formula & space group & method & result \\
\hline
HfZrTiNi2Pd2As4 & Pm & r²SCAN & modulus of the zirconium nuclear quadrupole coupling e²Qq/h 17.8 MHz; highest nuclear quadrupole resonance frequency of zirconium 5.29 MHz; EFG tensor eigenvalue V$_{zz}$ for Ti 3.17 ×10²¹ V/m²; EFG asymmetry parameter η at the Ti site 0.72; modulus of the titanium nuclear quadrupole coupling e²Qq/h 18.9 MHz; highest nuclear quadrupole resonance frequency of titanium 3.84 MHz \\
Mg$_4$RhPtGe$_2$ & P$\bar{6}$m2 & r²SCAN & mean atomic volume 17.4 A^3/atom \\